[r²SCAN] W₄MnSi₂ [Ima2]: magnetic moment = 0.03 μB per atom
[r2SCAN+U] CaMnO(SeO₃) [Pnma]: density ρ = 3.86 g/cm³, energy relative to the most stable decomposition products = 147 meV atom⁻¹
[HSE06] Ca₂C₃ [C2/m]: calculated minimum direct band gap = 1.99 eV
[r²SCAN] Ni₂Pd₅Sb [I4/mmm]: largest site-resolved magnetic moment = 1.00 μB, magnetization = 0.00 T, Fermi-level spin polarization magnitude = 0.00 %, min(E_non-FM) − EFM = -7 meV per magnetic atom
[G₀W₀@r2SCAN] TiP₂S₆ [Fdd2]: offset of the lowest direct bandgap above the fundamental bandgap in one-shot GW before excitonic corrections = 0.02 eV
[r2SCAN+U] Mg₄Ni₃Mn₅O₁₆ [P2/m]: G = 85 GPa, E-modulus = 212 GPa
[r2SCAN+rVV10] SmAlSF₄ [C2/m]: density ρ = 4.43 g/cm³, energy relative to the most stable decomposition products = 175 meV atom⁻¹
[r²SCAN] KScO₂ [R3̄m]: formation enthalpy = -3.02 eV atom⁻¹